Simulation summary

intermetallic TiPd₂ (space group Immm, #71) was studied in TM, where its E_form equals -0.60 eV per atom.
Within r2SCAN meta-GGA, magnesium selenate (space group I-4, #82) (+1.5% biaxial strain parallel to (001)) is found to have a strain along the (001) plane normal of -1.760 %.
Within PET-OMat-S (machine-learned potential), B2 MnNi (ε_[001] = +1.5%, uniaxial) is found to have a wavenumber of the lowest-lying optical phonon at the Brillouin zone centre (negative if imaginary) of 241.4 cm^-1.
CsRbPdF4 (space group Pmmm) was studied in r2SCAN meta-GGA, where its computed minimum direct band gap equals 2.205 eV.
CrIr3 (space group Pm-3m) (+1.5% biaxial strain in the (110) plane, other dimensions held) was studied in LDA (VWN), where its total magnetic moment per atom equals 0.30 Bohr magnetons per atom.
Within r2SCAN meta-GGA, intermetallic Mg₂ScAg (space group F-43m, #216) is found to have a ρ(300 K) of 18.7 micro-ohm cm.
Within r2SCAN meta-GGA, ordered ZnSnS₀.₅SeTe₀.₅ (space group Pmm2, #25) (remark: without LO-TO splitting) is found to have a maximum zone-center phonon frequency (no LO-TO splitting) of 209 cm^-1.
Within r2SCAN meta-GGA, the cobalt tantalum silicide Co₂TaSi₃ (space group P-4m2, #115) is found to have a wavenumber of the lowest-lying optical phonon at the Brillouin zone centre (negative if imaginary) of 174.8 cm^-1.
Within GLLB-SC, the indium aluminum phosphide InAl₂P₃ (space group I-4m2, #119) (lattice fixed to that of InAl₂As₃) is found to have a computed minimum direct band gap of 2.646 eV.
Within GGA-PBEsol, Hf2Rh (space group P-3m1) is found to have a volume of 17.9 A^3/atom.
Within HSE06+BSE, Ge₃HfO₈ (space group Pm, #6) is found to have a binding energy Eb of the lowest-energy direct exciton of 0.926 eV, an excitation energy of the lowest-lying bright excitonic state of 4.304 eV and a BSE refractive index at 589 nm of 1.882.
the lithium lutetium bismuth telluride Li₂LuBiTe₄ (space group P2/m, #10) was studied in PET-MAD-S 1.6 (machine-learned potential), where its bulk modulus K equals 32 GPa.